Relaxed structures from a DFT study of F on S's site in free-standing monolayer MoS2 (2H) under 2% biaxial tension

They can include metastable forms and reference structures, such as a clean host or a free molecule. Learned potentials proposed many of the starting structures, and made any amorphous part.

A slab (FMo36S71, charge -1, net moment 2 μB), relaxed in HSE06:
108
Lattice="19.28 0 0 -9.64 16.697 0 0 0 19" pbc="T T F"
S 3.273 1.822 7.924
S 1.607 4.707 7.924
S 6.45 1.844 7.984
S -0.008 1.851 8.019
S 9.647 1.853 8.001
S 12.854 1.858 8.006
S 16.059 1.859 8.008
S -1.635 4.65 7.997
S 4.829 4.643 7.979
S 8.041 4.639 7.996
S 11.251 4.641 8.01
S 14.46 4.649 8.017
S -3.217 7.431 8.018
S -0.009 7.436 8.002
S 3.216 7.447 7.984
S 6.431 7.427 7.996
S 9.645 7.424 8.01
S 12.856 7.425 8.019
S -4.818 10.205 8.02
S -1.609 10.209 8.013
S 1.603 10.213 8.002
S 4.821 10.211 8.001
S 8.038 10.206 8.01
S 11.252 10.204 8.019
S -6.42 12.979 8.018
S -3.21 12.982 8.013
S -0.001 12.986 8.007
S 3.209 12.986 8.003
S 6.429 12.985 8.006
S 9.65 12.98 8.017
S -8.038 15.739 7.997
S -4.812 15.754 8.002
S -1.601 15.762 8.002
S 1.604 15.766 8.003
S 4.808 15.762 7.996
S 8.034 15.76 8.007
Mo 1.696 2.835 9.375
Mo 4.834 2.771 9.492
Mo 8.037 2.781 9.522
Mo 11.246 2.782 9.533
Mo 14.453 2.789 9.537
Mo 17.642 2.831 9.524
Mo -3.211 5.58 9.548
Mo -0.007 5.571 9.518
Mo 3.21 5.584 9.492
Mo 6.428 5.566 9.515
Mo 9.64 5.565 9.532
Mo 12.853 5.569 9.543
Mo 8.033 8.348 9.532
Mo 11.247 8.349 9.544
Mo -4.819 8.354 9.548
Mo -1.607 8.358 9.54
Mo 1.609 8.357 9.523
Mo 4.82 8.352 9.522
Mo -6.422 11.13 9.548
Mo -3.209 11.134 9.545
Mo 0.001 11.134 9.536
Mo 3.211 11.133 9.53
Mo 6.426 11.131 9.533
Mo 9.643 11.129 9.543
Mo -8.02 13.908 9.547
Mo -4.812 13.909 9.54
Mo -1.604 13.914 9.536
Mo 1.605 13.913 9.533
Mo 4.812 13.913 9.53
Mo 8.035 13.905 9.537
Mo 9.665 16.646 9.524
Mo -6.426 16.689 9.517
Mo -3.205 16.694 9.523
Mo 0 16.694 9.53
Mo 3.208 16.691 9.529
Mo 6.406 16.684 9.525
F -0.316 1.669 10.788
S 3.178 1.874 11
S 6.422 1.857 11.043
S 16.06 1.859 11.046
S 1.605 4.598 11
S 4.808 4.631 11.02
S 3.212 7.416 11.043
S 8.032 15.761 11.047
S 9.637 1.854 11.056
S 12.849 1.852 11.058
S -1.589 4.646 11.069
S 8.025 4.636 11.05
S 11.243 4.635 11.063
S 14.461 4.64 11.068
S -3.209 7.431 11.075
S 0.008 7.42 11.052
S 6.421 7.415 11.05
S 9.635 7.418 11.063
S 12.852 7.422 11.073
S -4.815 10.207 11.076
S -1.6 10.208 11.07
S 1.609 10.203 11.059
S 4.818 10.202 11.056
S 8.029 10.201 11.063
S 11.247 10.202 11.073
S -6.416 12.985 11.075
S -3.206 12.99 11.07
S 0.003 12.988 11.064
S 3.211 12.985 11.059
S 6.422 12.984 11.058
S 9.642 12.985 11.068
S -8.018 15.78 11.068
S -4.817 15.777 11.051
S -1.606 15.772 11.059
S 1.604 15.768 11.059
S 4.812 15.765 11.058

A slab (FMo36S71, charge -1), relaxed in HSE06:
108
Lattice="19.28 0 0 -9.64 16.697 0 0 0 19" pbc="T T F"
S 3.301 1.817 7.906
S 1.616 4.728 7.907
S 6.462 1.845 7.976
S 0.004 1.858 8.033
S 9.651 1.852 8.004
S 12.853 1.854 8.013
S 16.072 1.868 8.024
S -1.626 4.586 8.042
S 8.053 4.641 7.998
S 11.26 4.642 8.022
S 14.467 4.637 8.039
S 4.844 4.651 7.965
S -3.214 7.399 8.044
S -0.014 7.428 8.001
S 6.439 7.436 7.998
S 9.652 7.428 8.022
S 12.86 7.421 8.039
S 3.221 7.455 7.976
S -4.825 10.201 8.041
S -1.617 10.199 8.025
S 1.599 10.212 8.003
S 4.822 10.215 8.004
S 8.043 10.213 8.022
S 11.25 10.21 8.039
S -6.446 12.997 8.044
S -3.221 12.979 8.025
S -0.007 12.982 8.011
S 3.208 12.986 8.005
S 6.425 12.987 8.013
S 9.643 12.994 8.039
S -8.088 15.78 8.042
S -4.817 15.753 8
S -1.602 15.758 8.003
S 1.604 15.764 8.005
S 4.813 15.765 8.005
S 8.047 15.768 8.024
Mo 1.712 2.838 9.309
Mo 3.22 0.012 9.509
Mo 6.433 -0.001 9.52
Mo 4.846 2.777 9.477
Mo 8.042 2.78 9.523
Mo 11.247 2.779 9.541
Mo 0.011 5.562 9.511
Mo 3.221 5.589 9.477
Mo 6.436 5.571 9.51
Mo 9.645 5.566 9.541
Mo 1.609 8.352 9.521
Mo 4.822 8.357 9.523
Mo 8.037 8.353 9.541
Mo -0.003 11.13 9.541
Mo 3.21 11.132 9.532
Mo 6.423 11.133 9.541
Mo -1.608 13.912 9.541
Mo 1.602 13.911 9.534
Mo 4.812 13.911 9.535
Mo 0 16.693 9.532
Mo 3.207 16.691 9.536
Mo 6.414 16.69 9.537
Mo 19.225 0.018 9.578
Mo 17.66 2.729 9.578
Mo 14.447 2.775 9.555
Mo 16.074 5.541 9.576
Mo 12.857 5.562 9.563
Mo -4.817 8.343 9.568
Mo -1.603 8.344 9.551
Mo 11.25 8.351 9.561
Mo -6.43 11.138 9.568
Mo -3.214 11.13 9.559
Mo 9.639 11.138 9.562
Mo -4.821 13.919 9.551
Mo 8.02 13.907 9.554
Mo 11.229 13.935 9.576
F -0.429 1.61 10.939
S 3.163 1.9 10.977
S 6.42 1.859 11.04
S 1.621 4.567 10.975
S 4.811 4.633 11.007
S 3.213 7.411 11.04
S 12.838 1.842 11.072
S 16.035 1.835 11.081
S 9.634 1.85 11.06
S -1.552 4.604 11.076
S 8.025 4.636 11.052
S 11.241 4.631 11.076
S 14.458 4.623 11.094
S -3.199 7.409 11.09
S 0.017 7.403 11.052
S 6.42 7.415 11.051
S 9.634 7.418 11.075
S 12.854 7.418 11.092
S -4.818 10.205 11.092
S -1.6 10.201 11.078
S 1.608 10.197 11.059
S 4.813 10.2 11.06
S 8.024 10.203 11.075
S 11.244 10.207 11.092
S -6.43 13.006 11.09
S -3.212 12.994 11.078
S 0 12.986 11.067
S 3.206 12.983 11.062
S 6.407 12.98 11.072
S 9.626 12.994 11.094
S -8.035 15.837 11.075
S -4.825 15.793 11.051
S -1.61 15.774 11.059
S 1.601 15.764 11.062
S 4.809 15.763 11.064
S 8 15.752 11.081

A slab (FMo36S71, charge -1), relaxed in HSE06:
108
Lattice="19.28 0 0 -9.64 16.697 0 0 0 19" pbc="T T F"
S 3.273 1.82 7.922
S 1.606 4.708 7.923
S 6.451 1.843 7.983
S -0.009 1.851 8.02
S 9.647 1.852 8.002
S 12.855 1.857 8.007
S 16.06 1.858 8.01
S -1.636 4.648 8
S 4.828 4.643 7.98
S 8.041 4.638 7.997
S 11.251 4.64 8.011
S 14.461 4.648 8.02
S -3.218 7.43 8.02
S -0.011 7.434 8.005
S 3.215 7.448 7.984
S 6.431 7.427 7.997
S 9.645 7.423 8.011
S 12.856 7.425 8.021
S -4.819 10.204 8.022
S -1.61 10.209 8.014
S 1.602 10.212 8.002
S 4.821 10.211 8.002
S 8.038 10.205 8.011
S 11.251 10.203 8.021
S -6.421 12.978 8.019
S -3.211 12.981 8.014
S -0.003 12.985 8.007
S 3.208 12.985 8.003
S 6.428 12.985 8.007
S 9.65 12.98 8.019
S -8.042 15.74 8
S -4.815 15.754 8.005
S -1.602 15.761 8.002
S 1.603 15.765 8.003
S 4.808 15.762 7.997
S 8.033 15.759 8.008
Mo 1.699 2.836 9.372
Mo 4.834 2.769 9.491
Mo 8.037 2.78 9.523
Mo 11.246 2.781 9.533
Mo 14.454 2.788 9.538
Mo 17.644 2.829 9.526
Mo -3.211 5.58 9.55
Mo -0.008 5.568 9.519
Mo 3.209 5.585 9.491
Mo 6.428 5.566 9.515
Mo 9.639 5.564 9.534
Mo 12.853 5.568 9.545
Mo 8.032 8.348 9.534
Mo 11.247 8.348 9.546
Mo -1.608 8.357 9.542
Mo 1.608 8.357 9.524
Mo 4.819 8.352 9.523
Mo -3.21 11.133 9.547
Mo 0 11.134 9.537
Mo 3.21 11.132 9.53
Mo 6.425 11.13 9.533
Mo 9.642 11.128 9.544
Mo -8.021 13.908 9.549
Mo -4.814 13.909 9.541
Mo -1.605 13.913 9.537
Mo 1.603 13.912 9.533
Mo 4.811 13.912 9.53
Mo 8.035 13.904 9.538
Mo 9.659 16.647 9.527
Mo -6.431 16.689 9.519
Mo -3.206 16.694 9.524
Mo 0 16.694 9.53
Mo 3.208 16.69 9.53
Mo 6.406 16.682 9.526
Mo -4.819 8.353 9.55
Mo -6.423 11.129 9.55
F -0.322 1.665 10.792
S 3.176 1.874 10.998
S 6.421 1.856 11.043
S 16.061 1.856 11.047
S 1.605 4.597 10.998
S 4.807 4.63 11.018
S 3.212 7.415 11.043
S 8.029 15.76 11.049
S 9.637 1.854 11.056
S 12.849 1.851 11.059
S -1.589 4.645 11.07
S 8.024 4.635 11.051
S 11.242 4.634 11.064
S 14.46 4.639 11.069
S -3.21 7.431 11.077
S 0.008 7.419 11.052
S 6.42 7.414 11.051
S 9.634 7.417 11.065
S 12.851 7.421 11.075
S -4.816 10.206 11.078
S -1.601 10.208 11.072
S 1.609 10.203 11.059
S 4.817 10.201 11.056
S 8.028 10.2 11.064
S 11.246 10.201 11.074
S -6.417 12.985 11.077
S -3.208 12.99 11.071
S 0.002 12.988 11.064
S 3.21 12.984 11.059
S 6.42 12.984 11.058
S 9.642 12.985 11.069
S -8.021 15.781 11.069
S -4.82 15.778 11.052
S -1.607 15.772 11.059
S 1.603 15.767 11.059
S 4.811 15.764 11.058

A slab (FMo36S71, charge -2, net moment 1 μB), relaxed in r2SCAN+rVV10:
108
Lattice="19.4144 0 0 -9.7072 16.8134 0 0 0 19" pbc="T T F"
S 3.296 1.846 7.913
S 1.629 4.734 7.913
S 0.013 1.875 8.008
S 6.494 1.861 7.981
S 9.713 1.866 8.001
S 12.943 1.87 8.006
S 16.174 1.882 7.995
S -1.639 4.641 8.007
S 4.867 4.678 7.975
S 8.1 4.672 7.997
S 11.33 4.673 8.013
S 14.559 4.673 8.021
S -3.24 7.46 8.023
S -0.012 7.473 7.998
S 3.241 7.496 7.981
S 6.479 7.48 7.997
S 9.713 7.475 8.014
S 12.944 7.473 8.025
S -4.859 10.271 8.025
S -1.626 10.27 8.014
S 1.612 10.278 8
S 4.855 10.28 8.001
S 8.095 10.277 8.013
S 11.326 10.275 8.025
S -6.484 13.078 8.023
S -3.243 13.071 8.014
S -0.007 13.072 8.005
S 3.231 13.075 8.001
S 6.474 13.075 8.005
S 9.71 13.073 8.021
S -8.125 15.875 8.006
S -4.859 15.868 7.998
S -1.618 15.872 8
S 1.614 15.876 8.001
S 4.849 15.876 7.993
S 8.1 15.867 7.995
Mo 1.715 2.858 9.372
Mo 3.223 0.013 9.512
Mo 6.47 -0.001 9.524
Mo 16.18 0 9.519
Mo 19.386 0 9.527
Mo 4.864 2.793 9.493
Mo 8.091 2.801 9.527
Mo 11.324 2.8 9.539
Mo 14.558 2.8 9.544
Mo 17.783 2.777 9.527
Mo 0.005 5.587 9.512
Mo 3.233 5.618 9.493
Mo 6.474 5.606 9.519
Mo 9.708 5.603 9.541
Mo -1.618 8.4 9.543
Mo 1.617 8.405 9.524
Mo 4.854 8.408 9.527
Mo 8.089 8.407 9.541
Mo -0.003 11.206 9.538
Mo 3.232 11.207 9.532
Mo 6.47 11.208 9.539
Mo -4.859 14.014 9.542
Mo -1.622 14.01 9.538
Mo 1.614 14.008 9.533
Mo 4.85 14.011 9.53
Mo 8.087 14.009 9.544
Mo -0.003 16.81 9.532
Mo 3.235 16.809 9.53
Mo 12.943 5.602 9.553
Mo 16.183 5.589 9.556
Mo 11.325 8.406 9.554
Mo 14.561 8.402 9.557
Mo -3.239 11.207 9.55
Mo 9.706 11.21 9.553
Mo 12.94 11.211 9.557
Mo 11.315 14.022 9.555
F -0.281 1.707 10.82
S 3.196 1.892 11.005
S 6.463 1.87 11.05
S 1.619 4.624 11.005
S 4.843 4.664 11.026
S 3.234 7.463 11.05
S 9.702 1.865 11.064
S 12.938 1.859 11.068
S 16.18 1.859 11.06
S -1.586 4.63 11.059
S 8.081 4.667 11.061
S 11.32 4.665 11.076
S 14.562 4.661 11.083
S -3.228 7.463 11.083
S 0.008 7.451 11.054
S 6.465 7.466 11.061
S 9.701 7.468 11.077
S 12.942 7.469 11.087
S -4.853 10.275 11.086
S -1.615 10.269 11.075
S 1.617 10.267 11.063
S 4.849 10.271 11.064
S 8.082 10.273 11.076
S 11.322 10.275 11.087
S -6.476 13.088 11.083
S -3.239 13.082 11.075
S -0.002 13.076 11.068
S 3.233 13.076 11.063
S 6.462 13.077 11.068
S 9.7 13.081 11.083
S -8.108 15.927 11.058
S -4.869 15.896 11.054
S -1.624 15.882 11.063
S 1.616 15.877 11.063
S 4.858 15.881 11.057
S 8.082 15.884 11.06

A slab (FMo36S71, charge -2, net moment 3 μB), relaxed in r2SCAN+rVV10:
108
Lattice="19.4144 0 0 -9.7072 16.8134 0 0 0 19" pbc="T T F"
S 16.11 1.844 7.914
S -1.633 4.738 7.914
S -0.02 1.878 8.012
S 3.238 1.882 7.996
S 6.469 1.87 8.006
S 9.698 1.866 8.002
S 12.915 1.859 7.981
S 1.637 4.643 8.004
S 4.854 4.674 8.02
S 8.083 4.673 8.013
S 11.313 4.671 7.999
S 14.545 4.678 7.976
S -3.244 7.499 7.981
S 0.009 7.476 7.998
S 3.238 7.462 8.021
S 6.468 7.473 8.023
S 9.7 7.475 8.014
S 12.934 7.48 7.999
S -4.858 10.281 8.002
S -1.615 10.28 8
S 1.623 10.272 8.013
S 4.856 10.271 8.023
S 8.086 10.275 8.023
S 11.318 10.276 8.013
S -6.476 13.076 8.006
S -3.234 13.076 8.001
S 0.003 13.073 8.005
S 3.239 13.071 8.013
S 6.48 13.078 8.021
S 9.703 13.073 8.02
S -8.102 15.868 7.996
S -4.851 15.876 7.994
S -1.618 15.876 8.001
S 1.614 15.871 8
S 4.853 15.867 7.998
S 8.12 15.874 8.004
Mo 17.689 2.862 9.374
Mo 3.234 -0.001 9.521
Mo 16.187 0.008 9.511
Mo 1.631 2.783 9.526
Mo 4.854 2.799 9.544
Mo 8.087 2.8 9.54
Mo 11.32 2.799 9.528
Mo 14.542 2.795 9.493
Mo -3.24 5.621 9.493
Mo -0.004 5.59 9.511
Mo 9.705 5.603 9.541
Mo 12.939 5.605 9.521
Mo -4.855 8.41 9.528
Mo -1.619 8.408 9.524
Mo 1.617 8.402 9.542
Mo 11.323 8.406 9.541
Mo -6.473 11.209 9.54
Mo -3.235 11.209 9.533
Mo 0 11.207 9.538
Mo 3.236 11.207 9.549
Mo -8.088 14.009 9.544
Mo -4.852 14.012 9.531
Mo -1.617 14.009 9.533
Mo 1.618 14.009 9.538
Mo 4.855 14.012 9.542
Mo -9.687 16.809 9.526
Mo -3.237 16.808 9.531
Mo -0.001 16.81 9.533
Mo 3.232 16.811 9.524
Mo 3.228 5.591 9.554
Mo 6.47 5.603 9.552
Mo 4.851 8.403 9.555
Mo 8.088 8.406 9.553
Mo 6.472 11.21 9.555
Mo 9.706 11.209 9.552
Mo 8.095 14.021 9.554
F 0.274 1.709 10.814
S 16.211 1.887 11.009
S -1.62 4.629 11.008
S 14.568 4.664 11.029
S 3.231 1.86 11.059
S 6.473 1.86 11.069
S 9.709 1.864 11.066
S 12.948 1.869 11.051
S 1.585 4.633 11.058
S 4.85 4.662 11.082
S 8.092 4.665 11.077
S 11.331 4.666 11.062
S -3.235 7.465 11.051
S -0.009 7.453 11.054
S 3.226 7.464 11.082
S 6.47 7.469 11.086
S 9.711 7.469 11.078
S 12.948 7.467 11.062
S -4.851 10.272 11.066
S -1.62 10.269 11.064
S 1.612 10.27 11.075
S 4.851 10.275 11.085
S 8.09 10.275 11.086
S 11.329 10.273 11.077
S -6.465 13.077 11.069
S -3.236 13.076 11.064
S -0.001 13.076 11.069
S 3.235 13.081 11.075
S 6.472 13.086 11.082
S 9.711 13.082 11.082
S -8.087 15.885 11.059
S -4.859 15.88 11.058
S -1.619 15.877 11.064
S 1.62 15.881 11.064
S 4.864 15.894 11.054
S 8.103 15.923 11.059

A slab (FMo36S71, charge -2, net moment 1 μB), relaxed in r2SCAN+rVV10:
108
Lattice="19.4144 0 0 -9.7072 16.8134 0 0 0 19" pbc="T T F"
S 3.298 1.844 7.914
S 1.629 4.735 7.914
S 0.014 1.875 8.009
S 6.494 1.86 7.982
S 9.713 1.866 8.001
S 12.943 1.87 8.005
S 16.175 1.882 7.995
S -1.639 4.64 8.007
S 4.867 4.677 7.977
S 8.1 4.672 7.998
S 11.33 4.673 8.013
S 14.559 4.673 8.021
S -3.241 7.46 8.022
S -0.012 7.473 7.998
S 3.241 7.495 7.982
S 6.478 7.479 7.998
S 9.712 7.475 8.014
S 12.944 7.472 8.024
S -4.859 10.27 8.024
S -1.627 10.27 8.013
S 1.611 10.277 8
S 4.855 10.279 8.001
S 8.094 10.276 8.013
S 11.326 10.274 8.024
S -6.484 13.078 8.022
S -3.244 13.071 8.013
S -0.007 13.072 8.004
S 3.231 13.074 8
S 6.474 13.075 8.005
S 9.709 13.073 8.02
S -8.125 15.875 8.007
S -4.859 15.868 7.998
S -1.618 15.871 8
S 1.614 15.876 8
S 4.849 15.876 7.993
S 8.1 15.868 7.995
Mo 1.717 2.859 9.372
Mo 3.223 0.012 9.512
Mo 6.47 -0.001 9.524
Mo 16.179 -0.001 9.519
Mo 19.386 0 9.528
Mo 4.864 2.792 9.494
Mo 8.091 2.8 9.527
Mo 11.324 2.8 9.539
Mo 14.558 2.8 9.544
Mo 17.783 2.776 9.527
Mo 0.005 5.586 9.512
Mo 3.233 5.618 9.494
Mo 6.474 5.605 9.52
Mo 9.707 5.603 9.541
Mo -1.618 8.399 9.542
Mo 1.617 8.405 9.524
Mo 4.854 8.408 9.527
Mo 8.089 8.406 9.541
Mo -3.239 11.206 9.549
Mo -0.003 11.205 9.537
Mo 3.232 11.207 9.532
Mo 6.47 11.208 9.538
Mo -4.859 14.013 9.542
Mo -1.622 14.009 9.537
Mo 1.613 14.008 9.532
Mo 4.849 14.011 9.53
Mo 8.087 14.008 9.544
Mo -0.003 16.81 9.532
Mo 3.234 16.808 9.53
Mo 12.943 5.601 9.552
Mo 16.183 5.589 9.556
Mo 11.324 8.405 9.553
Mo 14.561 8.402 9.556
Mo 9.706 11.209 9.552
Mo 12.939 11.21 9.556
Mo 11.315 14.021 9.555
F -0.277 1.707 10.819
S 3.196 1.891 11.006
S 1.618 4.623 11.006
S 4.843 4.663 11.028
S 6.463 1.869 11.051
S 9.702 1.864 11.064
S 12.938 1.859 11.068
S 16.18 1.858 11.06
S -1.586 4.63 11.059
S 8.081 4.667 11.061
S 11.32 4.664 11.076
S 14.561 4.661 11.083
S -3.228 7.462 11.082
S 0.007 7.45 11.054
S 3.234 7.464 11.051
S 6.465 7.466 11.061
S 9.701 7.468 11.077
S 12.942 7.468 11.086
S -4.854 10.274 11.085
S -1.615 10.269 11.075
S 1.617 10.267 11.063
S 4.848 10.271 11.064
S 8.082 10.272 11.076
S 11.322 10.274 11.086
S -6.476 13.087 11.082
S -3.239 13.081 11.075
S -0.002 13.075 11.067
S 3.233 13.075 11.062
S 6.462 13.076 11.068
S 9.7 13.081 11.083
S -8.108 15.925 11.059
S -4.869 15.895 11.054
S -1.624 15.881 11.063
S 1.616 15.876 11.062
S 4.857 15.88 11.057
S 8.082 15.883 11.059

A slab (FMo36S71, charge -2, net moment 1 μB), relaxed in HSE06:
108
Lattice="19.28 0 0 -9.64 16.697 0 0 0 19" pbc="T T F"
S 3.271 1.822 7.924
S 1.608 4.707 7.924
S 6.45 1.845 7.988
S -0.009 1.851 8.022
S 9.646 1.852 8.007
S 12.857 1.856 8.012
S 16.062 1.857 8.012
S -1.63 4.647 8.002
S 4.827 4.642 7.985
S 8.043 4.638 8.001
S 11.253 4.641 8.016
S 14.462 4.647 8.022
S -3.217 7.428 8.023
S -0.01 7.433 8.007
S 3.216 7.446 7.988
S 6.432 7.428 8.002
S 9.645 7.422 8.016
S 12.858 7.423 8.026
S -4.821 10.204 8.027
S -1.61 10.206 8.019
S 1.603 10.213 8.006
S 4.821 10.209 8.007
S 8.039 10.205 8.016
S 11.251 10.204 8.026
S -6.424 12.979 8.023
S -3.213 12.983 8.019
S -0.004 12.984 8.012
S 3.209 12.984 8.008
S 6.429 12.986 8.013
S 9.649 12.98 8.023
S -8.044 15.746 8.004
S -4.818 15.755 8.008
S -1.602 15.761 8.006
S 1.604 15.766 8.008
S 4.81 15.761 8.001
S 8.034 15.756 8.011
Mo 1.698 2.838 9.373
Mo 3.209 0 9.518
Mo 4.829 2.767 9.492
Mo 8.036 2.781 9.524
Mo 11.247 2.782 9.535
Mo 14.457 2.788 9.539
Mo 17.646 2.826 9.525
Mo 0 5.566 9.518
Mo 3.205 5.582 9.492
Mo 6.429 5.566 9.516
Mo 9.641 5.564 9.536
Mo 12.855 5.565 9.546
Mo 8.034 8.348 9.536
Mo 11.247 8.347 9.548
Mo -1.608 8.353 9.542
Mo 1.608 8.356 9.525
Mo 4.821 8.35 9.525
Mo -3.212 11.132 9.548
Mo 0.001 11.133 9.539
Mo 3.211 11.131 9.533
Mo 6.426 11.129 9.536
Mo 9.641 11.129 9.547
Mo -4.818 13.911 9.542
Mo -1.606 13.914 9.538
Mo 1.604 13.912 9.534
Mo 4.811 13.914 9.532
Mo 8.037 13.905 9.541
Mo 9.65 16.65 9.527
Mo -3.208 16.694 9.525
Mo -0.001 16.695 9.532
Mo 3.212 16.689 9.531
Mo 6.41 16.679 9.528
Mo -3.21 5.576 9.551
Mo -4.818 8.352 9.552
Mo -6.423 11.131 9.552
Mo -8.024 13.911 9.551
F -0.314 1.665 10.796
S 3.174 1.876 10.998
S 6.419 1.858 11.042
S 16.065 1.855 11.045
S 1.605 4.596 10.999
S 4.806 4.629 11.015
S 8.026 4.635 11.05
S 3.212 7.413 11.042
S -4.824 15.78 11.049
S 12.853 1.85 11.057
S 9.636 1.854 11.055
S -1.585 4.643 11.066
S 11.244 4.635 11.063
S 14.462 4.637 11.068
S -3.209 7.429 11.076
S 0.008 7.415 11.05
S 6.421 7.414 11.05
S 9.634 7.416 11.064
S 12.854 7.418 11.073
S -4.817 10.205 11.076
S -1.6 10.205 11.069
S 1.609 10.203 11.058
S 4.817 10.199 11.056
S 8.029 10.2 11.064
S 11.246 10.203 11.073
S -6.419 12.986 11.076
S -3.21 12.992 11.069
S 0 12.987 11.063
S 3.211 12.983 11.058
S 6.42 12.985 11.058
S 9.641 12.985 11.069
S -8.024 15.786 11.064
S -1.607 15.772 11.058
S 1.604 15.769 11.057
S 4.813 15.764 11.058
S 8.029 15.76 11.05

A slab (FMo36S71, charge +1), relaxed in HSE06:
108
Lattice="19.28 0 0 -9.64 16.697 0 0 0 19" pbc="T T F"
S 0.005 1.853 7.952
S 3.213 1.884 7.962
S 6.427 1.861 7.982
S 9.642 1.859 7.983
S 12.858 1.862 7.979
S 16.075 1.885 7.96
S -1.628 4.615 7.96
S 1.634 4.617 7.961
S 4.829 4.641 7.986
S 8.036 4.641 7.988
S 11.246 4.641 7.986
S 14.455 4.641 7.982
S -3.217 7.413 7.979
S 0.002 7.406 7.972
S 3.221 7.414 7.981
S 6.432 7.42 7.988
S 9.641 7.42 7.99
S 12.851 7.42 7.986
S -4.822 10.2 7.983
S -1.607 10.197 7.977
S 1.611 10.197 7.978
S 4.826 10.2 7.984
S 8.037 10.2 7.988
S 11.246 10.2 7.988
S -6.432 12.983 7.982
S -3.217 12.986 7.978
S 0.002 12.985 7.978
S 3.221 12.986 7.978
S 6.437 12.983 7.981
S 9.642 12.977 7.987
S -8.059 15.755 7.962
S -4.829 15.774 7.973
S -1.608 15.773 7.978
S 1.612 15.773 7.977
S 4.834 15.775 7.972
S 8.065 15.756 7.961
Mo 0.003 0.003 9.475
Mo 3.187 0.015 9.487
Mo 6.421 0.005 9.505
Mo 9.643 0.001 9.507
Mo 12.865 0.005 9.502
Mo 16.099 0.016 9.485
Mo -1.598 2.778 9.474
Mo 1.606 2.778 9.475
Mo 4.818 2.784 9.513
Mo 8.034 2.784 9.514
Mo 11.251 2.784 9.512
Mo 14.469 2.785 9.509
Mo 0.002 5.53 9.485
Mo 3.215 5.558 9.512
Mo 6.43 5.566 9.519
Mo 9.642 5.565 9.518
Mo 12.853 5.566 9.515
Mo 16.069 5.557 9.509
Mo -4.819 8.344 9.512
Mo -1.606 8.336 9.502
Mo 1.609 8.336 9.504
Mo 4.823 8.344 9.514
Mo 8.035 8.348 9.52
Mo 11.248 8.347 9.518
Mo -6.428 11.13 9.514
Mo -3.213 11.128 9.507
Mo 0.002 11.126 9.504
Mo 3.217 11.129 9.507
Mo 6.432 11.131 9.514
Mo 9.642 11.128 9.519
Mo -8.036 13.915 9.513
Mo -4.827 13.917 9.505
Mo -1.608 13.915 9.504
Mo 1.613 13.915 9.504
Mo 4.832 13.918 9.504
Mo 8.04 13.917 9.513
F 0.004 1.853 10.698
S 3.184 1.859 11.019
S 6.425 1.853 11.039
S 9.643 1.853 11.039
S 12.862 1.854 11.036
S 16.103 1.861 11.017
S -1.593 4.604 11.017
S 1.597 4.605 11.018
S 4.822 4.637 11.045
S 8.036 4.636 11.047
S 11.249 4.636 11.045
S 14.463 4.636 11.041
S -3.208 7.414 11.036
S 0.002 7.39 11.021
S 3.211 7.416 11.039
S 6.427 7.421 11.048
S 9.642 7.42 11.048
S 12.857 7.42 11.045
S -4.816 10.202 11.039
S -1.603 10.195 11.031
S 1.607 10.196 11.032
S 4.82 10.204 11.04
S 8.034 10.203 11.048
S 11.25 10.203 11.047
S -6.426 12.989 11.039
S -3.216 12.989 11.032
S 0.002 12.985 11.03
S 3.22 12.99 11.032
S 6.43 12.991 11.039
S 9.642 12.985 11.045
S -8.052 15.793 11.02
S -4.842 15.782 11.023
S -1.61 15.77 11.032
S 1.616 15.771 11.031
S 4.847 15.783 11.021
S 8.057 15.795 11.019
